Computed values

compound, space group, case, method, remark, result
RhCl(CO)2(ads) → Rh(CO)2(ads) + Cl(ads) on Rh(211) at a H precoverage of 11.2 nm⁻², -, lateral cell area: 1.07 nm², harmonic transition-state theory on rev-vdW-DF2, "this method missed its lab check on clean surfaces' barriers; the barrier may be too high, as the path starts above the reactants' lowest state; any barrier to entering the layer is left out; may be too fast, as any rise to the separated fragments isn't counted", "log10 of the probability of reaction per impinging gas molecule at 300 °C, provided the layer does not block it 0.0"
Al(Me-amd)(C2H5)2 adsorbed on Al/Ru-terminated RuAl(110), -, "Me-amd: N,N'-dimethylacetamidinate", rev-vdW-DF2, this method missed its lab check, "Ead (negative = bound) -2.37 eV; E_f (vs. Al(s), CH4(g), NH3(g), H2(g)) 3.77 eV"
anatase TiO2, "I4_1/amd, no. 141", "Ti-site Cu, total magnetization (μB): 3 for q = 0, 2 for q = -1", HISS, "the same atoms are lower as another defect; a real capture probably passes through an excited state; from an extrapolated curve; such barriers missed their lab check, and real ones can be far lower", "height of the crossing point above the initial-state minimum in the configuration coordinate diagram, electron capture at q = 0 1.66 eV"
gaseous Ti(NH2)3Cl, -, -, ωB97X-D3(BJ), -, μ 3.08 D
amorphous indium gallium oxide with an atomic In:Ga ratio of 1:2, -, "Ga atom (bonded to 4 O at 1.81 to 1.92 Å) (the lower in coupling of 2 such), no defects, quench #6", LAK on r2SCAN geometries, such values missed their lab check; a learned potential made the glass, NQCC C_Q for Ga-71 19.7 MHz
the reaction O2* → 2 O* on Al/Cu-terminated θ-CuAl2(101), -, -, harmonic transition-state theory on optB88-vdW//rev-vdW-DF2, the same calculation in rev-vdW-DF2 missed its lab check on barriers; it probably has a faster way to split, "lg(k_fwd/s⁻¹) at 200 °C 13.0; lg(k_fwd/s⁻¹) at 300 °C 13.1; lg(k_fwd/s⁻¹) at 400 °C 13.1; log10(k_rev/s⁻¹) at 300 °C, per site at unit coverages -32.9; log₁₀ of the surface reaction probability per collision from the gas phase at 300 °C 0.0"
amorphous In-Ga oxide (In:Ga = 2:1), -, "O atom (bonded to 2 In and 1 Ga; 2.85 Å from the defect) at interstitial H (charge -1; as H on metal; nearest metals In at 1.8 Å, In at 2.0 Å, Ga at 2.4 Å, Ga at 3.3 Å and Ga at 3.6 Å)", r²SCAN, "not checked against measurements; a learned potential made the glass; usually not the lowest form at this charge; without the cell's charged background, about 0.2 eV higher per unit of positive charge; with the core hole its sign may differ", O 1s XPS binding energy shift (initial-state approximation) referenced to the mean of all O sites in the defect-free film -0.40 eV; initial-state O 1s core-level shift (CLS) from the same atom's binding energy in the pristine structure -0.14 eV
reaction AlH3(N(CH3)3)* → AlH2(N(CH3)3)* + H* on Al-terminated D023-ZrAl3(110), -, -, RPBE//rev-vdW-DF2, "only an estimate, as no saddle converged", "ETS − EIS, with the adsorbed reactant as initial state 0.06 eV; ETS − E(gas-phase reactant) -0.84 eV"
"surface Al(CH3)2Cl splitting into Al(CH3)Cl and CH3, all adsorbed, on Al/Sc-terminated Al3Sc(111) precovered with 3.0 C5H5 (Cp) per nm²", -, lateral cell area: 2.03 nm², optB88-vdW//rev-vdW-DF2, the same calculation in rev-vdW-DF2 missed its lab check on clean surfaces' barriers; the surface itself rearranges; may include a further rebuilding of the surface, "ETS − EIS, with the adsorbed reactant as initial state 0.96 eV"
Al(C2H5)2(dmap) adsorbed on Al/Cu-terminated η2-CuAl(001) (axes b < c < a), -, dmap: 1-dimethylamino-2-propoxide, rev-vdW-DF2, this method missed its lab check on binding energies, "G_ads (harmonic), 10 Pa, 200 °C -0.60 eV; G_ads (harmonic), 10 Pa, 300 °C -0.29 eV; G_ads (harmonic), 10 Pa, 400 °C 0.01 eV"
GaN(10-10) carrying 8.1 × 10¹⁴ HF cm⁻² on a termination of one OH per top Ga and one H per top N, -, "removal of one surface atom as NH3(g), A = 0.99 nm² per surface cell", r2SCAN+rVV10, "not checked against measurements; a rebuilt layer, which a real surface needn't reach; an upper bound", "energy of removal at the most favourable site found, using surface ligands where any are needed 1.58 eV"
(CH3)3CNH2(ads) → (CH3)3CNH(ads) + H(ads) on Mo(110) at an I precoverage of 5.3 nm⁻², -, lateral cell area: 1.12 nm², RPBE//rev-vdW-DF2, "the layer rearranges into a higher form than its reference, and a lower one may exist; any barrier to entering the layer is left out", ETS − E(gas-phase reactant) 1.81 eV
clean Co(0001), -, "ordered monolayer of the phosphonic acid C12H24F3O3P (R-PO(OH)2 → RPO3H* + ½ H2, R = 12,12,12-trifluorododecyl), 4.76 molecules/nm², 1 per cell", rev-vdW-DF2, this kind of calculation missed its lab check; such changes were mostly too negative, WF shift vs. uncoated substrate -0.47 eV
"hexafluoroacetylacetone (enol) adsorbed on Si(110), with one H on each top Si atom", -, 0.80 intact molecules per nm², r2SCAN+rVV10, "at best metastable, as a reacted form is lower in r2SCAN+rVV10", surface deformation energy 0.01 eV; energy cost of distorting the adsorbate from its free geometry to its adsorbed geometry 0.01 eV; interaction energy of the deformed adsorbate and surface -0.47 eV; dispersion component of the adsorption energy from the nonlocal correlation functional -0.34 eV
amorphous gallium zinc oxide with an atomic Ga:Zn ratio of 1:1, -, "Ga atom (neighbours O at 1.83, 1.89 and 1.90 Å; H at 1.62 Å; nearest metal Zn at 2.85 Å; 1.62 Å from the defect) at an O vacancy holding one H (charge +1; as H on metal; the missing O was bonded to 2 Ga and 2 Zn; nearest metals Ga at 1.8 Å, Ga at 2.1 Å, Zn at 2.4 Å, Zn at 2.4 Å and Zn at 3.5 Å)", HSE06 on r2SCAN geometries, such values missed their lab check; a learned potential made the glass, NQCC C_Q for Ga-71 18.1 MHz; electric field gradient asymmetry parameter 0.65
monoclinic HfO2, -, "S–Nb defect pair (S_{O}–Nb_{Hf}), charge -1, spin 1, on the O site with 3 Hf at a mean 2.08 Å, about C1 symmetry, nucleus: Hf with 6 O at 2.04 to 2.34 Å and 1 S at 2.37 Å, 4.41 Å from the atom with the most spin", HSE06, hardly checked against measurements for such a metal; the isotropic part lacks core polarization, ¹⁷⁷Hf HFC principal value Aii (lowest in magnitude) 8.91 MHz; ¹⁷⁷Hf principal hyperfine coupling constant (middle by magnitude) 9.47 MHz; ¹⁷⁷Hf principal hyperfine coupling constant (largest in magnitude) 11.1 MHz
"hydroxylated α-cristobalite SiO2(101) (single silanols, 4.9 OH/nm²)", -, "band of the bend of OH bonded to Si (mixed with the Si-O stretch of OH bonded to Si; motion of the slab's own bonds; the lower in wavenumber of 2 such; one mode per cell) at the reacting site before the step O-MoCl4* + H2O → O-MoCl3(OH)* + HCl (earlier: MoCl5 binds at O-H and loses Cl as HCl), A_cell = 1.6 nm²", PBEsol, such values missed their lab check in r2SCAN+rVV10, harmonic vibrational wavenumber ν̃ 887 cm^-1
the reaction Hf(N(CH3)2)3Cp(NH)* → Hf(N(CH3)2)2Cp(NH)* + N(CH3)2* on Hf/N-terminated HfN(100), -, -, harmonic transition-state theory on optB88-vdW//rev-vdW-DF2, the same calculation in rev-vdW-DF2 missed its lab check on barriers, "lg(k_fwd/s⁻¹) at 200 °C 8.5; lg(k_fwd/s⁻¹) at 300 °C 9.3; lg(k_fwd/s⁻¹) at 400 °C 9.8; log10(k_rev/s⁻¹) at 300 °C, per site at unit coverages 4.2"
Ga DB (Sb_2O back-bonded) near Al2O3/GaSb(001) with Ga termination, -, "0.2 Å into the GaSb from interface 1, the upper cation-terminated (001) face of GaSb against Al2O3, total charge +1, reaction: Ga-H + H on an anion → bare Ga + H2", r2SCAN + harmonic transition-state theory, "one path at one site in one model; only H's modes are counted, with one too many at the saddle; no tunnelling; not checked against measurements", H/D KIE for the reverse step at 125 °C 1.4; H/D KIE for the reverse step at 400 °C 1.4
Si0.5Ge0.5(100)-(2×1):Cl (one Cl per dimer atom), -, "etch step (*Ge)(*Si)(*SiCl)GeCl + H(g) → (*Si)(*SiCl)GeHCl + *Ge• (H• breaking the Ge-Ge back bond), at a site with one Ge that starts bonded to Cl at 2.16, Si at 2.40, Si at 2.47 and Ge at 2.44 Å, whose 2.44 Å bond breaks, 1.22 nm² cell", r2SCAN+rVV10, not checked against measurements; one random arrangement of the alloy, reaction energy ΔEr (product relative to isolated reactants) -0.89 eV
w-AlN, -, "Y–Be defect pair (Y_{Al}–Be_{Al}), charge 0, spin 1/2, about C1 symmetry, nucleus: Y with 5 N at 2.13 to 2.87 Å, part of the defect, 2.19 Å from the atom with the most spin", DD-PBE0 on HSE06 geometries, the isotropic part lacks core polarization, ⁸⁹Y isotropic hyperfine coupling constant -39.8 MHz; Y-89 axial HFCC b (A∥ = a_iso + 2b) -12.1 MHz
"hydroxylated hexagonal La2O3(0001), with 10.0 OH per nm²", -, "reaction O-H* + O-Zr(C5H5)(NMe2)2* → (O)2Zr(C5H5)(NMe2)* + HNMe2 (later ligand exchange; following O-H* + ZrCp(NMe2)3 → O-Zr(C5H5)(NMe2)2* + HNMe2; the grafted Zr is bonded to one O and one OH of the surface), 1.20 nm² cell", r2SCAN+rVV10, may be largely strain; other bonds change too, Zr-O internuclear distance across the new bond in the optimized product structure 2.02 Å
orthorhombic (Pca2_1) Hf0.5Zr0.5O2(001) ferroelectric capacitor with Ti-terminated TiN(111) electrodes at zero bias, -, "8 cation planes thick, ordered alloy, rock-salt TiN strained to fit the film, abrupt single-domain model, polarization counted from cubic fluorite, with Y in place of all the outermost cations and 1/2 O removed for each outermost cation at its top interface, at the top electrode", r2SCAN+rVV10, this method missed its lab check; includes any change in the interface's bonding, change in electron barrier height on polarisation reversal (pointing away from the electrode minus towards it) 1.33 eV; effective screening length λ_eff 0.137 Å
solid Re(C5H4NO)(CO)4 (C5H4NO has SMILES [O-]C=C1C=CC=N1), -, "molecular crystal, space group P21/c, 4 formula units per primitive cell", rev-vdW-DF2, "this method missed its lab check on differences between like compounds; melting and decomposition are ignored; this method overstates metal-organics' vapor pressures, on average over tenfold; a free molecule wasn't fully relaxed; this functional's sublimation energies depend on the pseudopotentials", log10 of the vapor pressure in Pa at 0 °C 0.1; log10 of the vapor pressure in Pa at 25 °C 1.5; log10 of the vapor pressure in Pa at 50 °C 2.6; log10 of the vapor pressure in Pa at 100 °C 4.4; T_sub at a vapor pressure of 1 Torr 312 K